Fe5AlSi4(110) in #123, slab thickness = 7.8 Å; BEEF-vdW (remark: doubtful: it includes the strain energy of another functional's geometry); surface energy σ: 2.2 J/m2
Hf3Ti7Ga3Sb3 in #189, neutral antisite Hf on the Ga sublattice, 32-atom supercell; HSE06; DOS near EF (about ±0.4 eV): 0.514 states/eV per atom
orthorhombic copper germanide(100), slab thickness = 10.4 Å; r2SCAN; surface energy σ: 1.1 J/m2
RhPd2Cu5(100) in #139, slab thickness = 9.5 Å; LDA (remark: doubtful: it includes the strain energy of another functional's geometry); surface energy σ: 2.3 J/m2
silicon dioxide in #182, substitutional Br on the O site (site 1 of 2), substituted fraction x = 1/24; r2SCAN; substitutional energy: 5.7 eV
Fe5Co3Pd2(101) in #123, slab thickness = 5.4 Å; PBEsol; average nearest-neighbor distance: 2.396 Å; separation of the film's two opposite outermost atomic planes: 5.174 Å; min. internuclear distance: 2.328 Å
ZrNb2C2, slab model of the (100) surface, thickness ≈ 10 Å, indices referred to the ordered cell, Ge substituted for the outermost C; HSE06; theoretical energy band gap: 0.0 eV
Zr4GaSnC2 in P-6m2, (11-20) surface, 6.6 Å film; r2SCAN; work function φ: 3.1 eV
LiLuTe2(11-20) in #164, slab thickness = 4.2 Å; HSEsol; theoretical energy band gap: 2.5 eV
Ni2SnAs in #59, substitutional In on the Sn site, substituted fraction x = 1/8; PBEsol; substitutional energy: 0.2 eV
Y3PdZn3Si2 in #157, neutral Pd self-interstitial, 27-atom supercell; r2SCAN; maximum host-atom displacement: 0.519 Å
Pt2Ge in #157; r2SCAN (remark: doubtful); DOS near EF (about ±0.4 eV): 0.202 states/eV per atom
NiAs-type titanium(II) sulfide, substitutional F on the S site, substituted fraction x = 1/18; GFN1-xTB (tight binding); DOS near EF (about ±0.4 eV): 3.201 states/eV per atom
MgNbCo2 in Fm-3m, (110) surface, 4.2 Å film; LDA; DOS near EF (about ±0.2 eV): 1.018 states/eV per atom; maximum local spin moment: 0.000 μB
MgSc2O in R3m, (11-20) surface, 4.8 Å film; v2-sregTM; DOS near EF (about ±0.2 eV): 1.221 states/eV per atom
Li8PtO6 in #148; WC; theoretical width of the largest electronic gap close to EF: 2.230 eV; theoretical occupied-unoccupied gap: 2.230 eV